[r2SCAN meta-GGA] Ti₅Au₄ [No. 12] (remark: the magnetic order is undecided): maximum local magnetic moment = 1.10 μB, μ0M = 0.00 T, absolute value of the spin polarization at EF = 0.00 %, E(lowest non-FM order) − E(FM) = -1 meV per magnetic atom
[r2SCAN+rVV10] NaCa₂Ir₂O₇ [No. 36] (remark: the magnetic order is undecided): maximum local magnetic moment = 0.63 μB, μ0M = 0.25 T, absolute value of the spin polarization at EF = 100 %, E(lowest non-FM order) − E(FM) = -1 meV per magnetic atom
[r2SCAN+U] NaNi₂Al₂Ge₂SbO₁₂ [No. 5]: maximum local magnetic moment = 1.69 μB, μ0M = 0.00 T, E(lowest non-FM order) − E(FM) = -1 meV per magnetic atom
[r2SCAN+U] Ni₃Mn₃V₄O₁₆ [No. 155] (remark: the magnetic order is undecided): maximum local magnetic moment = 4.10 μB, μ0M = 0.24 T, E(lowest non-FM order) − E(FM) = -5 meV per magnetic atom
[r2SCAN+rVV10] La₅Ni₃Ga₂Si₃BrF [No. 160] (remark: the magnetic order is undecided): maximum local magnetic moment = 0.22 μB, μ0M = 0.03 T, absolute value of the spin polarization at EF = 7 %
[r2SCAN+U] LiCa₃Fe₁₂Ti₁₆O₄₈ [No. 42] (remark: the magnetic order is undecided): maximum local magnetic moment = 3.93 μB, μ0M = 0.32 T, E(lowest non-FM order) − E(FM) = -2 meV per magnetic atom
[r2SCAN meta-GGA] MgVO3 [P-1]: maximum local magnetic moment = 0.73 μB, μ0M = 0.00 T, E(lowest non-FM order) − E(FM) = -14 meV per magnetic atom
[r2SCAN meta-GGA] MnGa₃Nb₁₂O₃₅F [No. 1] (remark: the magnetic order is undecided): maximum local magnetic moment = 4.07 μB, μ0M = 0.09 T, E(lowest non-FM order) − E(FM) = -1 meV per magnetic atom
[r2SCAN meta-GGA] Zr₃Ti₃Pb₂B [No. 189]: maximum local magnetic moment = 0.47 μB, μ0M = 0.00 T, absolute value of the spin polarization at EF = 0.00 %, E(lowest non-FM order) − E(FM) = -5 meV per magnetic atom
[r2SCAN meta-GGA] KCu₂SiS₄ [No. 57]: maximum local magnetic moment = 0.23 μB, μ0M = 0.00 T, E(lowest non-FM order) − E(FM) = -3 meV per magnetic atom
[r2SCAN+rVV10] NaCrAs [No. 129]: maximum local magnetic moment = 3.08 μB, μ0M = 0.00 T, absolute value of the spin polarization at EF = 0.00 %, E(lowest non-FM order) − E(FM) = -148 meV per magnetic atom
[r2SCAN+rVV10] W18MoNS34 [P3m1] (remark: the magnetic order is undecided): maximum local magnetic moment = 2.40 μB, μ0M = 0.04 T, E(lowest non-FM order) − E(FM) = -1 meV per magnetic atom